Computed values

At the r2SCAN + dilute-defect thermodynamics level, Vac(Ti) in orthorhombic TiAl2 (Cmmm) (in the setting with a < b) (remark: this method missed its lab check on diffusion in compounds; uses lower magnetic states in which it wasn't relaxed) shows an effective (Arrhenius) formation energy at 300 °C (stoichiometric crystal) of 1.42 eV, an effective (Arrhenius) formation energy at 300 °C (0.2 at.% excess Al) of 0.64 eV and an effective (Arrhenius) formation energy at 300 °C (0.2 at.% excess Ti) of 2.19 eV.
According to PBEsol + dilute-defect thermodynamics, Al_Cu–Cu_i complex in monoclinic AlCu (C2/m) (energetically most favorable configuration among those sampled, cell setting with β = 125°) (remark: not checked against measurements) has an effective (Arrhenius) formation energy at 300 °C (stoichiometric crystal) of 0.96 eV, an effective (Arrhenius) formation energy at 300 °C (0.2 at.% excess Al) of 0.66 eV and an effective (Arrhenius) formation energy at 300 °C (0.2 at.% excess Cu) of 1.16 eV.
At the PBEsol + dilute-defect thermodynamics level, Vac(Mo) in tetragonal pentamolybdenum trisilicide (I4/mcm) (4-fold Wyckoff position with -42m site symmetry) (remark: the same calculation in r2SCAN missed its lab check on diffusion in compounds) shows an effective (Arrhenius) formation energy at 300 °C (stoichiometric crystal) of 1.16 eV, an effective (Arrhenius) formation energy at 300 °C (0.2 at.% excess Mo) of 1.65 eV and an effective (Arrhenius) formation energy at 300 °C (0.2 at.% excess Si) of 0.64 eV.
At the RPBE + dilute-defect thermodynamics level, interstitial Si in Rh2Si (Pnma) (Si-Si dumbbell on Si's site, lowest such form found) (remark: not checked against measurements) shows an effective (Arrhenius) formation energy at 300 °C (stoichiometric crystal) of 3.87 eV, an effective (Arrhenius) formation energy at 300 °C (0.2 at.% excess Rh) of 4.76 eV and an effective (Arrhenius) formation energy at 300 °C (0.2 at.% excess Si) of 2.18 eV.
According to PBEsol + dilute-defect thermodynamics, Vac(Si) in cubic osmium monosilicide (Pm-3m) (remark: the same calculation in r2SCAN missed its lab check on diffusion in compounds; uses lower magnetic states in which it wasn't relaxed) has an effective (Arrhenius) formation energy at 300 °C (stoichiometric crystal) of 1.19 eV, an effective (Arrhenius) formation energy at 300 °C (0.2 at.% excess Os) of 0.00 eV and an effective (Arrhenius) formation energy at 300 °C (0.2 at.% excess Si) of 2.38 eV.
At the PBEsol + dilute-defect thermodynamics level, Ti(i) in tetragonal titanium trialuminide (I4/mmm) (near-⟨001⟩ Ti-Al split interstitial on the Al site, D0_22 phase) (remark: not checked against measurements) shows an effective (Arrhenius) formation energy at 300 °C (stoichiometric crystal) of 4.61 eV, an effective (Arrhenius) formation energy at 300 °C (0.2 at.% excess Al) of 5.56 eV and an effective (Arrhenius) formation energy at 300 °C (0.2 at.% excess Ti) of 3.65 eV.
According to RPBE + dilute-defect thermodynamics, interstitial Ti in TiSi2 (Cmcm) (in an open site, not as a dumbbell, lowest such form found) (remark: not checked against measurements) has an effective (Arrhenius) formation energy at 300 °C (stoichiometric crystal) of 5.30 eV, an effective (Arrhenius) formation energy at 300 °C (0.2 at.% excess Si) of 6.11 eV and an effective (Arrhenius) formation energy at 300 °C (0.2 at.% excess Ti) of 3.78 eV.
According to r2SCAN + dilute-defect thermodynamics, Vac(Al) in cubic AlZr3 (Pm-3m) (remark: this method missed its lab check on diffusion in compounds) has an effective (Arrhenius) formation energy at 300 °C (stoichiometric crystal) of 2.39 eV, an effective (Arrhenius) formation energy at 300 °C (0.2 at.% excess Al) of 3.04 eV and an effective (Arrhenius) formation energy at 300 °C (0.2 at.% excess Zr) of 1.75 eV.
According to RPBE + dilute-defect thermodynamics, Vac(Si) in cubic cobalt disilicide (Fm-3m) (remark: the same calculation in r2SCAN missed its lab check on diffusion in compounds) has an effective (Arrhenius) formation energy at 300 °C (stoichiometric crystal) of 2.04 eV, an effective (Arrhenius) formation energy at 300 °C (0.2 at.% excess Co) of 1.73 eV and an effective (Arrhenius) formation energy at 300 °C (0.2 at.% excess Si) of 2.22 eV.
According to PBEsol + dilute-defect thermodynamics, Ru(i) in orthorhombic Ru2Si (Pnma) (ruthenium split-interstitial pair centered on an ruthenium lattice site, approx. ⟨010⟩-oriented) (remark: not checked against measurements) has an effective (Arrhenius) formation energy at 300 °C (stoichiometric crystal) of 4.45 eV, an effective (Arrhenius) formation energy at 300 °C (0.2 at.% excess Ru) of 4.11 eV and an effective (Arrhenius) formation energy at 300 °C (0.2 at.% excess Si) of 4.80 eV.
According to r2SCAN + dilute-defect thermodynamics, W_Si–Si_i complex in tetragonal pentatungsten trisilicide (I4/mcm) (lowest-energy structure identified) (remark: not checked against measurements) has an effective (Arrhenius) formation energy at 300 °C (stoichiometric crystal) of 5.44 eV, an effective (Arrhenius) formation energy at 300 °C (0.2 at.% excess Si) of 5.94 eV and an effective (Arrhenius) formation energy at 300 °C (0.2 at.% excess W) of 5.25 eV.
According to r2SCAN + dilute-defect thermodynamics, Zr vacancy in Al3Zr (I4/mmm) (D023 structure) (remark: this method missed its lab check on diffusion in compounds) has an effective (Arrhenius) formation energy at 300 °C (stoichiometric crystal) of 1.62 eV, an effective (Arrhenius) formation energy at 300 °C (0.2 at.% excess Al) of 0.04 eV and an effective (Arrhenius) formation energy at 300 °C (0.2 at.% excess Zr) of 2.85 eV.
At the r2SCAN + dilute-defect thermodynamics level, Au(Al) in monoclinic AlAu (P2_1/m) (Wyckoff multiplicity 2, site symmetry m, lowest such form found, β = 92°) (remark: not checked against measurements) shows an effective (Arrhenius) formation energy at 300 °C (stoichiometric crystal) of 1.09 eV, an effective (Arrhenius) formation energy at 300 °C (0.2 at.% excess Al) of 1.94 eV and an effective (Arrhenius) formation energy at 300 °C (0.2 at.% excess Au) of -0.03 eV.
According to RPBE + dilute-defect thermodynamics, interstitial Si in Pt2Si (I4/mmm) (in an open site, not as a dumbbell, lowest such form found) (remark: not checked against measurements) has an effective (Arrhenius) formation energy at 300 °C (stoichiometric crystal) of 2.77 eV, an effective (Arrhenius) formation energy at 300 °C (0.2 at.% excess Pt) of 3.81 eV and an effective (Arrhenius) formation energy at 300 °C (0.2 at.% excess Si) of 1.00 eV.
According to r2SCAN + dilute-defect thermodynamics, Cu vacancy in Cu2Al3 (P-3m1) (remark: this method missed its lab check on diffusion in compounds) has an effective (Arrhenius) formation energy at 300 °C (stoichiometric crystal) of 0.28 eV, an effective (Arrhenius) formation energy at 300 °C (0.2 at.% excess Al) of 0.13 eV and an effective (Arrhenius) formation energy at 300 °C (0.2 at.% excess Cu) of 0.37 eV.
At the r2SCAN + dilute-defect thermodynamics level, Zr_Al–Al_i complex in hexagonal Al3Zr4 (P6/mmm) (lowest-energy structure identified) (remark: not checked against measurements; uses lower magnetic states in which it wasn't relaxed) shows an effective (Arrhenius) formation energy at 300 °C (stoichiometric crystal) of 4.98 eV, an effective (Arrhenius) formation energy at 300 °C (0.2 at.% excess Al) of 5.66 eV and an effective (Arrhenius) formation energy at 300 °C (0.2 at.% excess Zr) of 4.29 eV.
At the PBEsol + dilute-defect thermodynamics level, Ni on Al's site in Ni2Al3 (P-3m1) (site of multiplicity 2 and symmetry 3m.) (remark: not checked against measurements) shows an effective (Arrhenius) formation energy at 300 °C (stoichiometric crystal) of 2.50 eV, an effective (Arrhenius) formation energy at 300 °C (0.2 at.% excess Al) of 3.03 eV and an effective (Arrhenius) formation energy at 300 °C (0.2 at.% excess Ni) of 1.63 eV.
At the RPBE + dilute-defect thermodynamics level, Al vacancy in Al2Lu (Fd-3m) (remark: the same calculation in r2SCAN missed its lab check on diffusion in compounds) shows an effective (Arrhenius) formation energy at 300 °C (stoichiometric crystal) of 1.46 eV, an effective (Arrhenius) formation energy at 300 °C (0.2 at.% excess Al) of 1.94 eV and an effective (Arrhenius) formation energy at 300 °C (0.2 at.% excess Lu) of 0.97 eV.
At the PBEsol + dilute-defect thermodynamics level, Vac(Al) in hexagonal WAl5 (P6_322) (special position with point symmetry .2. and multiplicity 6) (remark: the same calculation in r2SCAN missed its lab check on diffusion in compounds) shows an effective (Arrhenius) formation energy at 300 °C (stoichiometric crystal) of 1.43 eV, an effective (Arrhenius) formation energy at 300 °C (0.2 at.% excess Al) of 1.68 eV and an effective (Arrhenius) formation energy at 300 °C (0.2 at.% excess W) of 1.18 eV.
According to RPBE + dilute-defect thermodynamics, Pd(Si) in hexagonal palladium silicide (P-62m) (2-fold Wyckoff position with site symmetry -6.., lowest-energy such configuration found) (remark: not checked against measurements; the crystal distorts easily, so it may depend on the cell) has an effective (Arrhenius) formation energy at 300 °C (stoichiometric crystal) of 1.42 eV, an effective (Arrhenius) formation energy at 300 °C (0.2 at.% excess Pd) of -0.03 eV and an effective (Arrhenius) formation energy at 300 °C (0.2 at.% excess Si) of 2.24 eV.
At the r2SCAN + dilute-defect thermodynamics level, Al vacancy in CuAl2 (I4/mcm) (remark: this method missed its lab check on diffusion in compounds) shows an effective (Arrhenius) formation energy at 300 °C (stoichiometric crystal) of 1.22 eV, an effective (Arrhenius) formation energy at 300 °C (0.2 at.% excess Al) of 1.45 eV and an effective (Arrhenius) formation energy at 300 °C (0.2 at.% excess Cu) of 0.99 eV.
According to r2SCAN + dilute-defect thermodynamics, Al(i) in cubic nickel monoaluminide (Pm-3m) ((Al-Al)_Al dumbbell interstitial, ~⟨01-1⟩ orientation) (remark: not checked against measurements) has an effective (Arrhenius) formation energy at 300 °C (stoichiometric crystal) of 5.94 eV, an effective (Arrhenius) formation energy at 300 °C (0.2 at.% excess Al) of 5.25 eV and an effective (Arrhenius) formation energy at 300 °C (0.2 at.% excess Ni) of 6.28 eV.
According to RPBE + dilute-defect thermodynamics, Al_Pd–Pd_i complex in cubic AlPd (P2_13) (lowest-energy structure identified) (remark: not checked against measurements) has an effective (Arrhenius) formation energy at 300 °C (stoichiometric crystal) of 3.41 eV, an effective (Arrhenius) formation energy at 300 °C (0.2 at.% excess Al) of 2.69 eV and an effective (Arrhenius) formation energy at 300 °C (0.2 at.% excess Pd) of 4.13 eV.
According to r2SCAN + dilute-defect thermodynamics, Vac(Al) in rhombohedral MoAl5 (R-3c) (Wyckoff multiplicity 18, site symmetry .2) (remark: this method missed its lab check on diffusion in compounds) has an effective (Arrhenius) formation energy at 300 °C (stoichiometric crystal) of 0.93 eV, an effective (Arrhenius) formation energy at 300 °C (0.2 at.% excess Al) of 1.08 eV and an effective (Arrhenius) formation energy at 300 °C (0.2 at.% excess Mo) of 0.53 eV.